Simulation summary

amorphous In-Ga-Zn-O (In:Ga:Zn = 1:3:2), In atom (neighbours O at 2.01, 2.12, 2.17 and 2.59 Å; H at 1.69 Å; nearest metal Ga at 3.07 Å; 1.7 Å from the defect) at an O vacancy holding two H (charge 0; as two H on metals; the missing O was bonded to 2 In and 1 Ga; nearest metals In at 1.8 Å, Ga at 1.8 Å, In at 2.3 Å, Ga at 3.1 Å and Ga at 3.2 Å) by HSE06 ΔSCF on r²SCAN geometries (remark: not checked against measurements; a learned potential made the glass) => indium 3d core-level binding energy minus its mean value in the film without defects 0.22 eV